Calculated properties

Sc2Ni3Ga5 in Cmc21, (132) surface, no spin by r2SCAN => surface formation energy 1.4 J/m^2
BaGa4Se7 in Pc, (010) surface by r2SCAN => surface formation energy 0.5 J/m^2